Simulation summary

KNa(IO3)2 in P21, No. 4
functional: r2SCAN
static dielectric constant ε0: 8.7

BeICl in Cmmm, No. 65, temperature: 300, bands: hse06, carriers: holes, doping: 19
functional: strained cells' levels (r²SCAN, without spin-orbit coupling)
deformation potential E_def of the valence band: 1.5 eV

KBOC in R3m, No. 160, start: r²SCAN
functional: GW (G0W0 from r²SCAN)
computed bandgap energy: 8.95 eV

MgCu4Zn8 in I4/mmm, No. 139
functional: a learned potential, Reuss's bound at 300 K, on a structure that the potential relaxed and DFT didn't
Reuss bulk modulus at 300 K from a machine-learning interatomic potential: 87.3 GPa

LiLuPt2 in Fm-3m, No. 225
functional: r2SCAN
magnetic moment: 0.00 Bohr magnetons per atom

Mg2Pt5Zn3 in Pmmm, No. 47
functional: phonons alone in r²SCAN, at 300 K
r2SCAN electron mean free path at 300 K: 36.1 nm

InGe3Si6 in I-4m2, No. 119
functional: PBEsol
average volume per atom: 21.9 Å³ per atom

BaCdSnAs2 in Cmc21
functional: r²SCAN+rVV10
static dielectric constant ε0: 18.9

CsNb2HO5 in I41md
functional: r2SCAN
ρ: 4.64 g/cm3
decomposition energy ΔEd (compound minus competing phases): 43 meV atom⁻¹
cohesive energy Ec: 5.77 eV/atom

TlCl in Pm-3m
functional: HSE06
computed bandgap energy: 2.73 eV
observed: band gap = 3.25 eV (CsCl structure, 4.2 K, indirect, X6+ to R6-)

RbN3 in Cmcm
functional: an optimally tuned hybrid (PBE-based, with a spin-orbit correction)
computed lowest direct band gap minus fundamental band gap from the optimally tuned hybrid: 0.02 eV

K6BaS4 in P42/nmc, No. 137, gap: HSE06, wavelength: 589, thickness: 500
functional: r²SCAN with independent particles and HSE06's gap, at long wavelengths
zero-frequency IPA refractive index n(0): 1.77
long-wavelength birefringence in the independent-particle approximation: 0.019